Computed values

F-terminated α-Al2O3(0001) (10.2 F/nm²), reaction AlI* + 2 F* → Al vacancy + AlF2I(g) at a top Al atom (originally bonded to 3 F and 3 O), for a reconstructed variant of the surface, lateral cell area 1.37 nm² by rev-vdW-DF2//r2SCAN+rVV10 (remark: not checked against measurements; the starting site has a lower form; the surface has many rebuilt forms, and lower ones may exist) => ΔE_des of the etch product 4.09 eV
fluorinated (-111) facet of m-HfO2 carrying 18.3 F per square nanometre, reaction Hf(hfac)3* + F* → Hf vacancy + HfF(hfac)3(g) at a top Hf atom (originally bonded to already come out onto the surface, 6.3 Å from its site, and has 6 F), for a reconstructed variant of the surface, lateral cell area 1.31 nm² by ωB97M-V//r2SCAN+rVV10 (remark: not checked against measurements; crowded by its periodic images; the surface has many rebuilt forms, and lower ones may exist; the surface is metastable, as it has a lower form) => ΔE_des of the etch product 3.52 eV
amorphous-phase HfF4, reaction HfI4* → Hf vacancy + HfI4(g) at a top Hf atom (originally bonded to 6 F), in-plane supercell area: 1.39 nm2 by rev-vdW-DF2//r2SCAN+rVV10 (remark: not checked against measurements; a state may be metastable; one site of one small amorphous model) => ΔE_des of the etch product 1.15 eV
α-AlF3(01-12) with a single AlF3 ad-unit, reaction AlCl* + 2 F* → AlF2Cl(g) at the added Al atom (originally bonded to 5 F), in-plane supercell area: 1.92 nm2 by rev-vdW-DF2//r2SCAN+rVV10 (remark: not checked against measurements) => ΔE_des of the etch product 2.77 eV
chlorinated monoclinic HfO2(-111), with 9.2 Cl per nm², reaction Hf(en)* + 4 Cl* → Hf vacancy + HfCl4(en)(g) (en = ethylenediamine) at a top Hf atom (originally bonded to 4 O and 3 Cl), 1.31 nm² cell by r2SCAN+rVV10 (remark: not checked against measurements; includes the strain of a crowded layer; may include a rearrangement of the surface) => ΔE_des of the etch product 1.77 eV
fluorine-passivated wurtzite ZnO(10-10) with 11.9 fluorine atoms per nm², reaction Zn(CH3)* + F* → Zn vacancy + ZnF(CH3)(g) at a top Zn atom (originally bonded to 4 F and 1 O), in-plane supercell area: 1.34 nm2 by HSE06-D3(BJ)//r2SCAN+rVV10 (remark: not checked against measurements; the surface is metastable, as it has a lower form) => ΔE_des of the etch product 1.71 eV
amorphous-phase GaF3, reaction Ga(CH3)* + 2 F* → Ga vacancy + GaF2(CH3)(g) at a top Ga atom (originally bonded to 5 F), in-plane supercell area: 1.39 nm2 by RPBE//r2SCAN+rVV10 (remark: not checked against measurements; one site of one small amorphous model) => ΔE_des of the etch product 1.87 eV
ZrF4(100) in the β phase, reaction Zr(C2H5)4* → Zr vacancy + Zr(C2H5)4(g) at a top Zr atom (originally bonded to 6 F), in-plane supercell area: 1.54 nm2 by HSE06-D3(BJ)//r2SCAN+rVV10 (remark: not checked against measurements) => ΔE_des of the etch product 0.82 eV
ZrF4(-111) in the β phase, reaction ZrCl3* + F* → Zr vacancy + ZrFCl3(g) at a top Zr atom (originally bonded to 6 F), in-plane supercell area: 1.80 nm2 by ωB97M-V//r2SCAN+rVV10 (remark: not checked against measurements; a state may be metastable) => ΔE_des of the etch product 2.10 eV
amorphous-phase AlOF, reaction Al(PMe3)* + 3 F* → Al vacancy + AlF3(PMe3)(g) at a top Al atom (originally bonded to 4 F and 2 O), for a reconstructed variant of the surface, lateral cell area 1.39 nm² by HSE06-D3(BJ)//r2SCAN+rVV10 (remark: not checked against measurements; a state may be metastable; one site of one small amorphous model) => ΔE_des of the etch product 4.72 eV
fluorinated β-Ga2O3(010), with 11.6 F per nm², reaction Ga(py)* + 3 F* → Ga vacancy + GaF3(py)(g) (py = pyridine) at a top Ga atom (originally bonded to 3 F and 2 O), 1.37 nm² cell by rev-vdW-DF2//r2SCAN+rVV10 (remark: not checked against measurements; the surface is metastable, as it has a lower form) => ΔE_des of the etch product 4.24 eV
(10-14) facet of NiCl2, reaction Ni(THF)* + 2 Cl* → Ni vacancy + NiCl2(THF)(g) at a top Ni atom (originally bonded to 5 Cl), in-plane supercell area: 1.44 nm2 by HSE06-D3(BJ)//r2SCAN+rVV10 (remark: not checked against measurements) => ΔE_des of the etch product 3.29 eV
(10-14) facet of MgCl2, reaction Mg(py)* + 2 Cl* → Mg vacancy + MgCl2(py)(g) (py = pyridine) at a top Mg atom (originally bonded to 5 Cl), in-plane supercell area: 1.56 nm2 by ωB97M-V//r2SCAN+rVV10 (remark: not checked against measurements) => ΔE_des of the etch product 3.20 eV
delta-ZnCl2 (100), reaction Zn(C2H5)* + Cl* → Zn vacancy + ZnCl(C2H5)(g) at a top Zn atom (originally bonded to 4 Cl), in-plane supercell area: 1.82 nm2 by HSE06-D3(BJ)//r2SCAN+rVV10 (remark: not checked against measurements) => ΔE_des of the etch product 1.85 eV
fluorinated rutile SnO2(110), with 9.3 F per nm², reaction SnCl3* + F* → Sn vacancy + SnFCl3(g) at a top Sn atom (originally bonded to 5 O and 1 F), 1.29 nm² cell by ωB97M-V//r2SCAN+rVV10 (remark: not checked against measurements; a state may be metastable; sensitive to the slab's thickness) => ΔE_des of the etch product 2.58 eV
InF3(01-12), reaction In(hfac)2* + F* → In vacancy + InF(hfac)2(g) at a top In atom (originally bonded to 6 F), 1.17 nm² cell by rev-vdW-DF2//r2SCAN+rVV10 (remark: not checked against measurements; a state may be metastable; crowded by its periodic images) => ΔE_des of the etch product 2.92 eV